DFT results

We ran r²SCAN+rVV10 on LiCuIn$_{2}$Te$_{4}$ (No. 82) and found that its volume is 31.2 Å³ per atom.

When Sr$_{4}$BiV$_{6}$WO$_{22}$ (No. 1) is calculated with DFT-r2SCAN, the density is 4.91 g/cm³, the energy above competing phases is 72 meV/atom and the cohesive energy is 5.89 eV/atom.

When a (0001) slab of brizziite (sodium antimonate) is calculated with DFT-r2SCAN, the surface energy is 0.35 J/m².

When Ag$_{16}$Ga$_{8}$Al$_{8}$OSe$_{31}$ (No. 1) is calculated with HSEsol, the energy of formation is -0.68 eV per atom.